DFT results

Ti6CuTeSe (P-6); HSEsol+SOC (remark: doubtful: it includes the strain energy of another functional's geometry); mixing energy relative to Ti₆CuTe₂ and Ti₆CuSe₂ in the P-62m structure: 4.731 meV per atom